orthorhombic TiHf2SiO8 (Imm2, no. 44) | HSE06 (remark: doubtful: it includes the strain energy of another functional's geometry) | E_mix (ref. TiSi3O8 and Hf3TiO8, both Immm) 64.21 meV atom⁻¹